Calculated properties

TlSr<sub>3</sub>RhO<sub>6</sub> (R-3c, rhombohedral) was studied in HSE06, where its calculated bandgap equals 1.91 eV. Within r2SCAN, CaMg<sub>3</sub>Al<sub>8</sub> (P3m1, trigonal) is found to have an energy width ΔE of the hyperbolic window of 0.00 eV and a mean interband ε″ (800–2500 nm) of 87.